Computed values

- SrTiO3 (Amm2), -0.8% uniaxial strain along [100]: DFT (r2SCAN) ε(0) 164; vs observed: unstrained SrTiO3 (Pm-3m): static permittivity = 300 (microwave)
- ordered Ge0.5Si2.5N4 (#82), +4.5% (100) biaxial strain: DFT (r2SCAN) ε(0) 10
- tetragonal HfO2: DFT-PBEsol (remark: doubtful) ε(0) 61; vs observed: HfO2 (phase not stated): static permittivity = 24
- ordered AlSb0.8As0.2 (#82): DFT-PBEsol ε(0) 13
- rocksalt CsF, under biaxial strain of +4.5% in the (001) plane, other dimensions fixed: DFT-PBEsol ε(0) 18; vs observed: unstrained CsF (NaCl structure, Fm-3m): static permittivity = 8.08 (300 K, 500 Hz to 20 MHz)
- CaCdZnS3 (#156), +2% (0001) biaxial strain: DFT-PBE ε(0) 10
- Sr2PtTeO6 (#12): DFT-PBEsol ε(0) 13
- ordered Mg0.75Cd0.25O (#221), under biaxial strain of +2% in the (001) plane, other dimensions fixed: DFT-PBEsol ε(0) 25
- Sr2ZrTiO6 (#87), uniaxial ε_[001] = +1%, ε⊥ = 0: DFT (r2SCAN) ε(0) 84
- GaTaC2 (#186): RPBE ε(0) 23
- hieratite (K2SiF6): DFT (r2SCAN) ε(0) 5
- wurtzite SiC, uniaxial strain ε = -0.75% along [11-20]: DFT-PBEsol ε(0) 11; vs observed: unstrained SiC (phase not stated): static permittivity = 9.72 (single crystal, infrared Lorentz oscillator parameter)
- ScAlP2 (#156), under 4 GPa: DFT-PBE ε(0) 12
- ordered Mg0.5Zn0.5O (#59), under biaxial strain of +2% in the (010) plane, other dimensions fixed: DFT-PBEsol ε(0) 20
- Cs2AgInF6 (#225), lattice parameters set to Cs2NaInF6 values: DFT-PBEsol ε(0) 9
- zinc-blende AlAs (F-43m), +4.5% uniaxial strain along [001]: DFT-PBE ε(0) 12; vs observed: unstrained AlAs (zincblende, F-43m): static permittivity = 10